Calculated properties

rev-vdW-DF2 predicts that the reaction SiHI2* → SiI2* + H* on Ru/Si-terminated CsCl-type RuSi(110) precovered with 10.3 Si per nm² (0.97 nm² cell) (remark: not checked against measurements) has a reaction energy relative to isolated adsorbed species, without coadsorbate interactions of -0.68 eV.